At the PBE level, Br$_{3}$I$_{3}$Sc$_{2}$ in P$\bar{6}$, #174 shows a calculated band gap of 1.34 eV.
According to LDA, rock-salt CrN in Fm-3m (remark: not the ground state) has a net magnetic moment of 0.91 μB/atom.